1. supported Rh_5 cluster on bare β-phase Mo2N(001), lowest total energy among the structures sampled, no cluster-surface reaction: r2SCAN+rVV10 (remark: this method missed its lab check; rests on an intact structure that is metastable against reacting with the surface; the slab's magnetism may be an artefact) E_3 + E_2 − E_N (adsorbed clusters, N the total number of atoms) 1.30 eV
2. Ru_5 on single-layer WS2, lowest total energy among the structures sampled, no cluster-surface reaction: DFT-PBEsol (remark: the same calculation in r2SCAN+rVV10 missed its lab check; rests on an intact structure that is metastable against reacting with the surface) E_3 + E_2 − E_N (adsorbed clusters, N the total number of atoms) 2.72 eV